At the hybrid DFT (HSE06) level, polar orthorhombic (Pca21) HfO$_{2}$ with La on 6.25% of the cation sites and compensating vacancies on 1.56% of the O sites (fully relaxed, one Hf$_{30}$La$_{2}$O$_{63}$ special quasirandom structure (SQS), single-domain, x_1 along the long axis and x_3 along P, with P referenced to fluorite) (remark: not checked against measurements) shows a C$_{44}$ of 92 GPa, a C$_{55}$ of 76 GPa and a C$_{66}$ of 114 GPa. According to DFT (LDA), polar orthorhombic (Pca21) ZrO$_{2}$ with Be on 3.12% of the cation sites and compensating vacancies on 1.56% of the O sites (coherently strained (001) film, -2% biaxial, disorder represented by one Zr$_{31}$BeO$_{63}$ quasirandom cell, single ferroelectric domain, 1-axis long, 3-axis parallel to the fluorite-referenced polarization) (remark: not checked against measurements) has a C$_{44}$ of 81 GPa, a C$_{55}$ of 86 GPa and a C$_{66}$ of 128 GPa. According to hybrid DFT (HSE06), polar orthorhombic (Pca21) Hf$_{0.25}$Zr$_{0.75}$O$_{2}$ with Gd on 12.5% of the cation sites and compensating vacancies on 3.12% of the O sites (fully relaxed, one Zr$_{21}$Hf$_{7}$Gd$_{4}$O$_{62}$ special quasirandom structure (SQS), single-domain, x_1 along the long axis and x_3 along P, with P referenced to fluorite) (remark: not checked against measurements; the polar phase is strongly distorted; a more distorted form of the stress-free polar phase is lower; linear only in small strains) has a C$_{44}$ of 47 GPa, a C$_{55}$ of 41 GPa and a C$_{66}$ of 58 GPa. According to DFT-PBEsol, polar orthorhombic (Pca21) Hf0.5Zr0.5O2 with Mg on 3.12% of the cation sites and compensating vacancies on 1.56% of the O sites ((111) film at -2% biaxial strain, one quasi-random Zr16Hf15MgO63 cell, single domain, axis 1 the long one and 3 along the polarization as counted from fluorite) (remark: not checked against measurements) has a C$_{44}$ of 83 GPa, a C$_{55}$ of 87 GPa and a C$_{66}$ of 122 GPa. According to DFT (r2SCAN), cation–anion codoped Pca2₁ Hf$_{0.5}$Zr$_{0.5}$O$_{2}$ (Gd on 3.12% of cation sites, F on 1.56% of anion sites) (fully relaxed, one Zr$_{16}$Hf$_{15}$GdO$_{63}$F special quasirandom structure (SQS), single-domain, x_1 along the long axis and x_3 along P, with P referenced to fluorite) (remark: not checked against measurements) has a C$_{44}$ of 89 GPa, a C$_{55}$ of 85 GPa and a C$_{66}$ of 124 GPa. At the r2SCAN+rVV10 level, polar orthorhombic (Pca21) HfO$_{2}$ with In on 12.5% of the cation sites and compensating vacancies on 3.12% of the O sites (fully relaxed, one Hf$_{28}$In$_{4}$O$_{62}$ special quasirandom structure (SQS), single-domain, x_1 along the long axis and x_3 along P, with P referenced to fluorite) (remark: not checked against measurements) shows a C$_{44}$ of 83 GPa, a C$_{55}$ of 76 GPa and a C$_{66}$ of 113 GPa. According to hybrid DFT (HSE06), polar orthorhombic Hf$_{0.5}$Zr$_{0.5}$O$_{2}$ (space group Pca2_1) with 6.25% of the cations replaced by In and 6.25% by Ta (fully relaxed, one Hf$_{14}$Zr$_{14}$In$_{2}$Ta$_{2}$O$_{64}$ special quasirandom structure (SQS), single-domain, x_1 along the long axis and x_3 along P, with P referenced to fluorite) (remark: not checked against measurements) has a C$_{44}$ of 92 GPa, a C$_{55}$ of 82 GPa and a C$_{66}$ of 123 GPa. At the DFT (r2SCAN) level, polar orthorhombic (Pca21) ZrO2 with Y on 6.25% of the cation sites and Ta on 6.25% of the cation sites (stress-free, one quasi-random Zr28Y2Ta2O64 cell, single domain, axis 1 the long one and 3 along the polarization as counted from fluorite) (remark: not checked against measurements) shows a C$_{44}$ of 84 GPa, a C$_{55}$ of 81 GPa and a C$_{66}$ of 118 GPa.